1. clean (001) surface of C54-TiSi2, MoO2Cl2 adsorbed on a full inhibitor layer of acetic acid (bound by AcOH → C2H3O2* + H*; 3.2 per nm²), 1.57 nm² cell: r2SCAN+rVV10 (remark: the slab has a lower form) shortest Mo–Si distance between the molecule and the surface (Mo in the molecule, Si in the surface) 2.62 angstrom, shortest Cl–Ti distance between the molecule and the surface (Cl in the molecule, Ti in the surface) 2.43 angstrom, shortest O–Ti distance between the molecule and the surface (O in the molecule, Ti in the surface) 1.80 angstrom, Mo height of the precursor above the pristine layer's top heavy atom -1.9 angstrom, net QTAIM (Bader) charge of the adsorbed species -1.16 e